DFT results

Calculations on TiRuPt2Si5 (space group P3m1) with PET-OMat-S (machine-learned potential) yield a formation energy of -0.54 eV/atom.
Calculations on RhNiAgIn3 (space group Amm2) (+2% equibiaxial strain in (001), other strain components zero) with BEEF-vdW yield a density of states within about 0.2 eV of the Fermi level of 0.505 states/eV per atom and a mean in-plane stress, positive in tension of 3.617 GPa.
Calculations on Ba2Pd6GaAs (space group R-3m) (-1.5% uniaxial deformation along [0001]) with OFR2 yield a calculated band gap of 0.00 eV.
Calculations on wurtzite CdSe (-1.2% uniaxial deformation along [1-100]) with mBJ yield an electron effective mass of 0.17 m_e. When unstrained CdSe (P63mc) is measured, the electron mass is 0.13 m_e (at Γ).